NbTaO5 (No. 2) by r2SCAN+rVV10 → density 7.08 g/cc, energy relative to competing phases 2 meV atom⁻¹, E_coh per atom 7.22 eV per atom
PbZr3B5 (No. 187) by r²SCAN → V/N 12.9 A^3/atom
tricopper germanide (No. 63) by r²SCAN → bulk modulus B_0 144 GPa
CdBaH4 (No. 62) by r²SCAN → formation enthalpy -0.34 eV per atom